Computed values

The neutral Hf self-interstitial in Hf6PdAs2 in P31m (27-atom supercell, elemental reference states) was studied in OFR2 (remark: doubtful: it includes the strain energy of another functional's geometry), where its defect formation enthalpy ΔHf equals 3.53 eV.

Within HSE06, P substituting for Sb (next to 2 Y and 4 Zr) in Y2ZrSb3 in I4/mmm (1/15 substitution) is found to have a substitution energy E_sub of -1.37 eV.

Rb2CrCl4(100) in I4/mmm (slab thickness = 7.4 Å) was studied in HSE06, where its VBM depth below vacuum equals 4.88 eV.

Sb substituting for Ge (site 9 of 9) in ordered Sn0.4375Ge0.5625 in P1 (1/18 substitution) was studied in r2SCAN, where its a-axis lattice constant equals 4.333 Å, its length of lattice vector b equals 7.469 Å, its lattice parameter c equals 14.80 Å, its average of the 4 shortest interatomic distances from the doping site equals 2.817 Å and its change in cell volume per atom equals 1.970 %.

Ca2CdAsBi(100) in Cmc21 (slab thickness = 6.7 Å) was studied in HSE06, where its theoretical E_gap equals 0.48 eV.

ordered Ba2.5Ca0.5Mg2 in P4/mmm was studied in PBEsol, where its D(E) averaged from about 0.2 eV below to about 0.2 eV above EF equals 1.060 states/eV per atom.

Within PBEsol, eta-AuSn4 in Ccce is found to have a D(E) averaged from about 0.2 eV below to about 0.2 eV above EF of 0.442 states/eV per atom.

Within PBEsol, Ga3Al2N2P3(100) in I-4m2 (slab thickness = 5.4 Å) (remark: doubtful: the cells may differ in a second way, such as a distortion that only some of them made, so their differences needn't come from the stated change) is found to have a surface energy of 1.05 J/m².

Within PBEsol+DMFT, C substituting for N (next to 6 Hf) in ordered Hf0.5Zr0.25Ti0.25N in P3m1 (1/16 substitution) is found to have a largest screened d-shell local moment in the paramagnetic phase of 0.078 μ_B and a largest instantaneous d-shell moment m_inst of 1.394 μ_B.

Within PBEsol+SOC, a (001) film of MgY2Se3 (ca. 9 Å thick, in the ordered crystal's own setting, outermost Y sites occupied by Sc) is found to have an E_vac − EF of 2.53 eV.

Within HISS, a neutral Zn monovacancy (site 3 of 3) in PdZn3 in C2/m (periodic cell with 32 atoms) is found to have a D(E) averaged from about 0.4 eV below to about 0.4 eV above EF of 0.249 states/eV per atom.

La2Al2Ge(100) in Cmcm (slab thickness = 6.1 Å) was studied in PBEsol (remark: doubtful: the cells may differ in a second way, such as a distortion that only some of them made, so their differences needn't come from the stated change), where its surface energy equals 1.12 J/m².

Cs3H2F(100) in I4/mmm (slab thickness = 8.7 Å) was studied in HLE17, where its E_vac − E_CBM equals 1.02 eV.

The (110) surface of Sc2ZrCo3 in P4/mmm (8.8 Å film) was studied in PBEsol, where its surface energy equals 1.82 J/m².

The neutral Ca self-interstitial in CaPt3Cu2 in P6/mmm (36-atom supercell, elemental reference states) was studied in MS1 (remark: doubtful: it includes the strain energy of another functional's geometry), where its defect formation enthalpy ΔHf equals 0.29 eV.

Within r2SCAN+rVV10, NiGeO3(0001) in R-3 (slab thickness = 9.1 Å) is found to have a theoretical E_gap of 1.92 eV.

Within HSE06, Co2Pd6Ni(100) in Fmmm (slab thickness = 5.7 Å) (remark: doubtful: the cells may be in different spin or electronic states, so their differences needn't come from the stated change) is found to have a D(E) averaged from about 0.2 eV below to about 0.2 eV above EF of 0.271 states/eV per atom, a spin polarisation in the vicinity of the Fermi level of -0.05 % and a highest spin magnetic moment among all atomic sites of 2.508 μ_B.

Within HSE06, a neutral S-on-Ag antisite in Sc2Ag2SnS6 in C2/m (periodic cell with 33 atoms) is found to have a theoretical maximum gap around the Fermi energy of 1.195 eV and a theoretical E_gap (HOMO-LUMO) of 0.000 eV.

A sheet of TiBr2 was studied in LDA, where its VBM depth below vacuum equals 4.54 eV.

CsHgInCl6(11-20) in P312 (slab thickness = 6.8 Å) was studied in r2SCAN, where its surface energy equals 0.10 J/m².

Ni substituting for Cr in CrPt2Pd in P4/mmm (1/8 substitution) was studied in PBEsol (remark: doubtful), where its D(E) averaged from about 0.4 eV below to about 0.4 eV above EF equals 1.198 states/eV per atom, its spin polarisation in the vicinity of the Fermi level equals 50.69 %, its total spin magnetic moment of the cell equals 16 μ_B and its highest spin magnetic moment among all atomic sites equals 2.650 μ_B.

A neutral Sn monovacancy in Ti3SnC in Cmcm (periodic cell with 30 atoms) was studied in r2SCAN, where its D(E) averaged from about 0.4 eV below to about 0.4 eV above EF equals 0.708 states/eV per atom.

Within r2SCAN, Ca3Ga4Al2 in C2/m is found to have an average volume per atom of 22.1 Å³ per atom.

Within r2SCAN, the (010) surface of Ru3NiAl6 in Amm2 (8.6 Å film) is found to have a D(E) averaged from about 0.2 eV below to about 0.2 eV above EF of 0.455 states/eV per atom.

Within PET-MAD-S 1.6 (machine-learned potential), Pt7Ag2(0001) in P-31m (slab thickness = 6.9 Å) is found to have a surface energy of 1.44 J/m².

Within r2SCAN, SrPtCuAl5(010) in Imm2 (slab thickness = 7.3 Å) is found to have a surface energy of 1.30 J/m².

A neutral Ta monovacancy in TaNb2SiC4 in P3m1 (periodic cell with 32 atoms) was studied in r2SCAN, where its D(E) averaged from about 0.4 eV below to about 0.4 eV above EF equals 0.372 states/eV per atom.

A (10-10) film of Na3Sr3Sb2Bi (about 14 Å thick (on the ordered crystal's own axes)) was studied in PBEsol, where its a-axis lattice constant equals 4.853 Å, its length of lattice vector b equals 8.209 Å, its average nearest-neighbor distance ⟨dNN⟩ equals 3.173 Å and its thickness between the outermost atoms equals 12.74 Å.

Within r2SCAN, a neutral O monovacancy (site 1 of 3) in dugganite-type Pb3Mn3P2TeO14 (46-atom supercell, elemental reference states) (remark: not the ground state) is found to have a defect formation enthalpy ΔHf of 4.48 eV.

Within r2SCANh, CuAg3Nb4O12 in P1 is found to have a theoretical E_gap of 1.54 eV.

Within PBEsol+SOC, NbFeP in Pnma is found to have a theoretical E_gap of 0.00 eV.

The (010) surface of NaMoO3F in P21/m (3.7 Å film) was studied in MS2, where its theoretical smallest valence-to-conduction band gap at the same k-point equals 4.020 eV.